## pristine Ru(0001), HfI4 adsorbed on a full inhibitor layer of 3-hexyne (bound by hexyne → C6H9* + ½ H2; 3.2 per nm²), less one molecule per cell,, 1.57 nm² periodic slab, gas held at 10 Pa
transition-state theory on r2SCAN+rVV10 results
remark: not checked against measurements; it binds more strongly between the inhibitors; with estimated vibrations
log₁₀ of the equilibrium fractional surface coverage of the undissociated molecule at 250 °C, reactions excluded: -9.6

## amorphous Si3N4 surface with 4.3 NH2 nm⁻² and 4.3 NH nm⁻², bis(ethylcyclopentadienyl)ruthenium adsorbed on a full inhibitor layer of butanoic acid (bound by nPrCOOH + NH2* → C4H7O2* + NH3; 4.3 per nm²), 1.16 nm² periodic slab, gas held at 10 Pa
transition-state theory on optB88-vdW//r2SCAN+rVV10 results
remark: not checked against measurements; one patch of a glass that a learned potential made; the slab has a lower form; with estimated vibrations
log₁₀ of the equilibrium fractional surface coverage of the undissociated molecule at 250 °C, reactions excluded: -4.9

## amorphous SiO2 with 4.1 OH per nm², bis(ethylcyclopentadienyl)ruthenium adsorbed on a full inhibitor layer of CF3COOH (bound by CF3COOH + OH* → C2O2F3* + H2O; 3.4 per nm²), 1.45 nm² cell, gas at 10 Pa
transition-state theory on r2SCAN+rVV10 results
remark: not checked against measurements; crowded by its periodic images; one patch of a glass that a learned potential made; the slab has a lower form; with estimated vibrations
log₁₀ of the equilibrium fractional surface coverage of the undissociated molecule at 250 °C, reactions excluded: -8.3

## pristine Cu(111), tetrakis(dimethylamido)zirconium adsorbed on a full inhibitor layer of acetic acid (bound by AcOH → C2H3O2* + ½ H2; 6.7 per nm²), 1.48 nm² periodic slab, gas held at 10 Pa
transition-state theory on r2SCAN+rVV10 results
remark: not checked against measurements; with estimated vibrations
log₁₀ of the equilibrium fractional surface coverage of the undissociated molecule at 250 °C, reactions excluded: -10.2